Computed values

Compound, System, Functional, Remark, Shortest bond from adsorbate N to surface Ti [Å]
benzotriazole adsorbed on bare TiN(100), "coverage 0.86 per nm², intact", rev-vdW-DF2, the program warned about an electronic state, 2.21